Calculated properties

When an In₅AlN₆(101̄0) slab (P31m) (15.6 Å thick) is calculated with PW91 (remark: doubtful: it includes the strain energy of another functional's geometry), the surface energy per unit area is 1.41 J m-2.
We ran PBEsol on a Fe₃PtPd₂(110) slab (P4/mmm) (7.7 Å thick) (remark: doubtful: it includes the strain energy of another functional's geometry) and found that its surface energy per unit area is 2.45 J m-2.
When a TiW(010) slab (Cmmm) (9.0 Å thick) is calculated with PET-OMat-S (machine-learned potential), the surface energy per unit area is 2.16 J m-2.
When a NaNCO(112̄0) slab (R3m) (3.5 Å thick) is calculated with r²SCAN, the surface energy per unit area is 0.23 J m-2.
We ran r²SCAN on the (001) surface of AgReO4 (I41/a) (5.7 Å film) and found that its surface energy per unit area is 0.27 J m-2.
When a Na₃Ag₂Cl₅(010) slab (Immm) (11.0 Å thick) is calculated with PBE (remark: doubtful: it includes the strain energy of another functional's geometry), the surface energy per unit area is 0.11 J m-2.
When an ε-Cu₃Sn(100) slab (Pmmn) (4.3 Å thick) is calculated with PBE (remark: doubtful: it includes the strain energy of another functional's geometry), the surface energy per unit area is 1.00 J m-2.
We ran PBE on a RuIrCo(112̄0) slab (P3m1) (6.6 Å thick) (remark: doubtful: it includes the strain energy of another functional's geometry) and found that its surface energy per unit area is 2.63 J m-2.
When the (0001) face of tin(IV) oxide (SnO₂) (P3₁21) (10.4 Å thick) is calculated with PBE+D3(BJ), the surface energy per unit area is 0.96 J m-2.
When the (010) face of iridium sesquiselenide (Ir₂Se₃) (Pbcn) (12.6 Å thick) is calculated with PBEsol, the surface energy per unit area is 1.26 J m-2.
We ran MACE-MPA-0 (machine-learned potential) on the (001) surface of TiVSi4 (P2/c) (5.8 Å film) and found that its surface energy per unit area is 1.89 J m-2.
When the (100) face of gallium bismide (GaBi) (P4/nmm) (11.7 Å thick) is calculated with BLYP (remark: doubtful: it includes the strain energy of another functional's geometry), the surface energy per unit area is 0.18 J m-2.
When a VMoN₂(101̄0) slab (P3̄m1) (4.9 Å thick) is calculated with PBE, the surface energy per unit area is 1.96 J m-2.
We ran LDA (VWN) on the (001) face of titanium(III) nitride (TiN) (8.5 Å thick) (remark: doubtful: it includes the strain energy of another functional's geometry) and found that its surface energy per unit area is 1.81 J m-2.
When a LaAuAl₃(100) slab (I4mm) (6.6 Å thick) is calculated with PBEsol (remark: doubtful: it includes the strain energy of another functional's geometry), the surface energy per unit area is 1.39 J m-2.
We ran MACE-MPA-0 (machine-learned potential) on a Ti₃GaAl₂(001) slab (P2/m) (6.9 Å thick) and found that its surface energy per unit area is 1.57 J m-2.
We ran PET-OMAD-S (machine-learned potential) on a Zr₄CAs₄(100) slab (I4/mmm) (7.0 Å thick) and found that its surface energy per unit area is 0.79 J m-2.
We ran PBE+D4 on the (11-20) surface of HgIn (R-3m) (11.1 Å film) (remark: doubtful: it includes the strain energy of another functional's geometry) and found that its surface energy per unit area is 0.52 J m-2.
When a MoCrC₂(101̄0) slab (P3̄m1) (7.3 Å thick) is calculated with PBE+D2 (remark: doubtful: it includes the strain energy of another functional's geometry), the surface energy per unit area is 2.89 J m-2.
When the (11-20) surface of Al4N3P (P3m1) (4.9 Å film) is calculated with r²SCAN, the surface energy per unit area is 1.34 J m-2.
When the (110) surface of rock-salt TaC (Fm-3m) (15.7 Å film) is calculated with PBEsol, the surface energy per unit area is 3.59 J m-2. Experimentally, TaC (phase not stated) has a mean surface energy of 1.29 J/m² (1373 K).
When an Al₂In₂BP₅(010) slab (Cm) (5.8 Å thick) is calculated with PET-OMat-S (machine-learned potential), the surface energy per unit area is 0.69 J m-2.
When a Cd₃SSe₂(010) slab (Imm2) (6.4 Å thick) is calculated with r²SCAN (remark: doubtful: it includes the strain energy of another functional's geometry), the surface energy per unit area is 0.40 J m-2.
When a PbGeSSe(010) slab (Pmn2₁) (11.5 Å thick) is calculated with PBE, the surface energy per unit area is 0.09 J m-2.
We ran LDA on a ZrTiSi₄(110) slab (F222) (4.2 Å thick) (remark: doubtful: it includes the strain energy of another functional's geometry) and found that its surface energy per unit area is 2.10 J m-2.
When a MgZn₃O₄(010) slab (Cm) (6.5 Å thick) is calculated with r²SCAN (remark: doubtful: it includes the strain energy of another functional's geometry), the surface energy per unit area is 1.25 J m-2.
When a GaAlN₂(112̄0) slab (R3m) (9.4 Å thick) is calculated with WC (remark: doubtful: it includes the strain energy of another functional's geometry), the surface energy per unit area is 2.24 J m-2.
When a ZrWC₂(112̄0) slab (P6̄m2) (4.6 Å thick) is calculated with PBEsol, the surface energy per unit area is 2.78 J m-2.
We ran PBEsol on the (010) face of calcium difluoride (CaF₂) (Pmc2₁) (8.3 Å thick) and found that its surface energy per unit area is 0.75 J m-2. Experimentally, CaF2 (Fm-3m) has a surface energy of 0.45 J/m² (experimental).
When a B1 vanadium(IV) carbide(001) slab (16.5 Å thick) is calculated with PET-OMat-S (machine-learned potential), the surface energy per unit area is 1.00 J m-2. As measured, VC (Fm-3m) has a mean surface energy of 1.35 J/m².
We ran MACE-MPA-0 (machine-learned potential) on a FePtPd₂Ni₂(100) slab (C2) (4.3 Å thick) and found that its surface energy per unit area is 1.45 J m-2.
When a chalcopyrite BeSiAs₂(110) slab (I4̄2d) (7.5 Å thick) is calculated with MACE-MPA-0 (machine-learned potential), the surface energy per unit area is 0.82 J m-2.